DFT results

r2SCAN shifted to the HSE06 gap predicts that YCuSe₂ (space group P1) has a n (λ = 589 nm, E at 48° to a) of 3.04, a n (λ = 589 nm, E at 42° to a) of 3.14 and a refractive index at 589 nm at 29° to the c axis of 3.19. r2SCAN+rVV10 shifted to the HSE06 gap predicts that TlSmTe₂ (space group R-3m) has a no(589 nm) of 3.48 and a refractive index at 589 nm for light polarized along c of 3.52. r2SCAN shifted to the HSE06 gap predicts that Sr₃AgF₇ (space group Cmcm) has a real part of the refractive index for E ∥ a at 589 nm of 1.52, a nb(589 nm) of 1.51 and a refractive index at 589 nm for light polarized along c of 1.51. r2SCAN shifted to the HSE06 gap + SOC gives Na3Ba3Bi2As (space group P-62m) a no(589 nm) of 3.73 and a refractive index at 589 nm for light polarized along c of 3.43.